First-principles data

Calculations on Cu2HgSnS4 (I-42m) with SOGGA yield a formation energy per atom of -0.32 eV atom⁻¹.
Calculations on neutral V(Ge) (next to 2 Ge, 2 Ir and 4 Ni) in orthorhombic IrNiGe2 (No. 26) (32-atom cell, chemical potentials of the pure elements) with PET-OMAD-S (machine-learned potential) yield an energy of formation of 2.70 eV.
With HSE, we obtain for a (11-20)-oriented surface of rhombohedral LaYBiTe (No. 160) (6.7 Å slab) a computed energy gap of 0.00 eV.
Calculations on orthorhombic HfTa2Rh3Zn6 (No. 35) with PET-MAD-S 1.6 (machine-learned potential) yield a S-wave velocity of the polycrystalline material of 2.148 km s⁻¹ and a Debye temperature from elastic constants of 290.1 K.
With PBEsol+DMFT, we obtain for monoclinic In3TiSn2O6 (No. 12) a long-time d-shell moment in the paramagnet (maximum over sites) of 0.581 μ_B, an instantaneous d-shell moment (maximum over sites) of 1.437 μ_B and a quasiparticle mass enhancement of 1.759.
Calculations on monoclinic Mg4Pt2Ga3 (No. 12) with MACE-MPA-0 (machine-learned potential) yield a bulk modulus B0 of 71 GPa.
With HSE06+D3, we obtain for a 2D sheet of rhombohedral ZrS2 (No. 166) (1L) an electron affinity χ of 5.06 eV.
Calculations on neutral Ga(Cu) (site 1 of 4) in monoclinic Cu4GaTe5 (No. 8) (supercell size: 30 atoms) with r²SCAN+SOC yield a density of states within about 0.4 eV of the Fermi energy of 0.451 states/eV per atom.
With GGA-PBEsol, we obtain for cubic TaRuCoZn (No. 216) a C44 of 119.3 GPa, a ν (Hill average) of 0.317, a polycrystalline P-wave velocity of 5.458 km s⁻¹, a S-wave velocity of the polycrystalline material of 2.824 km s⁻¹ and a Debye temperature from elastic constants of 396.2 K.
With HISS, we obtain for Nb2TaW6 (C2/m) a density of states within about 0.4 eV of the Fermi energy of 0.409 states/eV per atom.
Calculations on Au(Cd) in tetragonal Cu2CdSnTe4 (No. 121) (1-in-4 replacement) with HSE yield a computed largest gap near EF of 0.551 eV and a computed gap between the highest occupied and lowest unoccupied levels of 0.000 eV.
Calculations on neutral V(La) (next to 6 Te) in trigonal La3Te2S (No. 164) (supercell size: 24 atoms) with r²SCAN+SOC yield a density of states within about 0.4 eV of the Fermi energy of 0.512 states/eV per atom.
Calculations on the (101) surface of RuRh2Ga3 (P4/mmm) (8.5 Å film) with rev-vdW-DF2 yield a workfunction of 4.49 eV.
With TASK, we obtain for a (11-20)-oriented surface of rhombohedral ordered Mg0.5Cd0.5S (No. 160) (4.1 Å slab) a computed energy gap of 4.26 eV.
Calculations on a (010)-oriented surface of monoclinic Na2UO3 (No. 12) (5.1 Å slab) with GGA-PBEsol yield a surface energy σ of 1.18 J/m^2.
Calculations on Zr(Sc) (site 2 of 3) in monoclinic Sc3InAl2N6 (No. 6) (1-in-6 replacement) with GGA-PBEsol yield a computed largest gap near EF of 0.873 eV and a computed gap between the highest occupied and lowest unoccupied levels of 0.000 eV.
Calculations on monoclinic Mg4In2AsPN8 (No. 6) with GGA-PBEsol yield a S-wave velocity of the polycrystalline material of 3.988 km s⁻¹ and a Debye temperature from elastic constants of 572.6 K.
Calculations on Mn(Co) in tetragonal CaCoSi (No. 129) (1-in-8 replacement) with mBEEF yield a density of states within about 0.4 eV of the Fermi energy of 0.572 states/eV per atom.
With PET-OMAD-S (machine-learned potential), we obtain for trigonal Zr3RuRh2 (No. 164) (remark: without LO-TO splitting) an ω_max(Γ) of 195 cm-1.
Calculations on neutral V(Ta) (site 3 of 4) in trigonal TiTa4NbC6 (No. 156) (48-atom cell, chemical potentials of the pure elements) with r²SCAN+rVV10 yield an energy of formation of 4.05 eV.
Calculations on a (110)-oriented surface of cubic Ba2MgSO6 (No. 225) (5.5 Å slab) with HSE06@PBE yield a computed energy gap of 3.15 eV.
Calculations on a (110)-oriented surface of tetragonal Hf5Se4 (No. 87) (21.9 Å slab) with HSE12 (remark: doubtful: it includes the strain energy of another functional's geometry) yield a surface energy σ of 0.63 J/m^2.
With WC, we obtain for N substituting for Se in rock-salt SnSe (Fm-3m) (1 in 16) (remark: doubtful) a ΔE_sub of 2.31 eV.
With GGA-PBEsol, we obtain for Au(Rh) in cubic RhCo3 (No. 221) (1-in-8 replacement) (remark: doubtful) a total magnetic moment per cell of 44.75 μ_B.
Calculations on orthorhombic Sr4IrRuO8 (No. 65) with r²SCAN yield a density ρ of 6.640 g/cm3, an avg. NN distance rNN of 2.112 Å, a unit cell dimension a of 5.520 Å, a b-axis length of 12.66 Å, a lattice parameter c of 5.522 Å and an avg. distance from Ru to its 6 NNs of 1.967 Å.
Calculations on Li(Ge) in orthorhombic Cu2GeSe3 (1-in-5 replacement) with r²SCAN+SOC yield a density of states within about 0.4 eV of the Fermi energy of 0.372 states/eV per atom.
Calculations on a (010)-oriented surface of monoclinic Au5Sn2Sb2 (No. 12) (4.4 Å slab) with HSE yield a computed energy gap of 0.00 eV.
With vdW-DF3-opt1, we obtain for In substituting for Ge (next to 4 Cu and 4 V) in ZrVCu2Ge4 (P4mm) (1 in 16) (remark: doubtful: it includes the strain energy of another functional's geometry) a ΔE_sub of 0.65 eV.
Calculations on a sheet of ZrSn3S7Se (Pm) (2 layers) with rVV10 yield an IP of 6.29 eV.
Calculations on the (11-20) surface of ScPt4Al3 (R-3m) (4.3 Å film) with r²SCAN yield a workfunction of 4.37 eV.
With HSE, we obtain for Te(Zn) in kesterite-type Cu2ZnSnS4 (1-in-4 replacement) (remark: doubtful: it includes the strain energy of another functional's geometry) a ΔE_sub of 4.11 eV.
With HSEsol, we obtain for the (110) surface of YScAgCu (P4mm) (7.2 Å film) a computed energy gap of 0.00 eV.